| Compound | Space group | System | Method | Remark | Result | measured |
|---|---|---|---|---|---|---|
| MnGa2In6 | P-62m | - | MACE-MPA-0 (machine-learned potential) | doubtful: it relaxed to a cell whose proportions differ from the given one's by over 8% | compression modulus 37 GPa | - |
| Mg2HgCd2S5 | I-4m2 | at 1.5 GPa | rev-vdW-DF2 | - | volume per atom 24 Å³/atom | - |
| Sn4PbGeSi2 | Cm | - | HSE06 | - | volume per atom 30 Å³/atom | - |
| Cd3HgTe4 | R3m | - | r²SCAN | without LO-TO splitting | top zone-centre optical mode 154 cm-1 | - |
| Y2CS | P63/mmc | - | PET-MAD-S 1.6 (machine-learned potential) | - | formation enthalpy -1.6 eV atom⁻¹ | - |
| GaAlAs2 | P21/m | on the lattice of GaAlP2 | r2SCANh | - | theoretical E_g 0.8 eV | - |
| VPbO2 | R-3m | -2% uniaxial strain along [11-20] | GGA-PBEsol | - | lowest zone-centre optic mode frequency (negative when imaginary) 32.54 cm-1 | - |
| TiIrCoAl | F-43m | at 16 GPa | r2SCAN+rVV10 | - | theoretical E_g 0.0 eV | - |
| SrMg | Pmma | - | vdW-DF3-opt2 | - | volume per atom 35 Å³/atom | - |
| Pb7Se5Te2 | R-3m | - | r2SCAN+rVV10 | - | formation enthalpy -0.6 eV atom⁻¹ | - |
| NbVAu8 | Cmmm | - | r²SCAN | - | magnetic moment per atom 0.1 Bohr magnetons per atom | - |
| Cu2Sb | Fm-3m | - | r2SCAN+D3(BJ)-ATM | - | formation enthalpy 0.2 eV atom⁻¹ | Cu2Sb (P4/nmm): formation enthalpy -11.7 kJ/mol (298 K) |
| Zr4SnC2As | P-6m2 | - | r2SCAN+SOC | - | formation enthalpy -1.1 eV atom⁻¹ | - |
| Cr2Ga | I4/mmm | - | PET-OMat-S (machine-learned potential) | - | volume per atom 13 Å³/atom | - |
| Tl2ZnGeS4 | I-42m | - | TPSSh | - | volume per atom 24 Å³/atom | - |
| TiMoRu6 | P4/mmm | - | r²SCAN | - | DOS near E_F (about ±0.2 eV) 1.135 states/eV per atom | - |
| NbVF6 | I4/mmm | - | HSE06 | - | volume per atom 17 Å³/atom | - |
| MgCu2SiS2Se2 | Fmm2 | - | GGA-PBEsol | - | volume per atom 20 Å³/atom | - |
| TeS2 (tellurium disulfide) | R-3m | -3% biaxial strain in the (0001) plane | HSE06+D3 | - | strain perpendicular to the (0001) plane 1.542 % | - |
| PdSn | P63/mmc | - | GGA-PBEsol | - | formation enthalpy -0.5 eV atom⁻¹ | - |
| InGaAlP3 | C2221 | - | r²SCAN | - | mass per unit volume 3.825 g/cm3; avg. NN distance r_NN 2.398 Å; lattice constant a 5.629 Å; b 16.74 Å; lattice constant c 5.610 Å; average distance from the P site to its 4 nearest neighbors 2.430 Å | - |
| MgHfAg4 | Cmmm | - | HSE06 | - | DOS near E_F (about ±0.2 eV) 0.335 states/eV per atom; G_H 28.39 GPa; Young's modulus E in the Hill approximation 77.76 GPa; Poisson's ratio (Hill) 0.369; polycrystalline longitudinal sound velocity 3.772 km/s; polycrystalline shear wave velocity 1.717 km/s | - |
| Cu3Sc | I4/mmm | - | vdW-DF-cx | - | volume per atom 14 Å³/atom | - |
| HfZrO4 (hafnium zirconate) | Pc | +1% biaxial strain in the (001) plane | DSH+SOC | - | theoretical E_g (direct) 6.839 eV | - |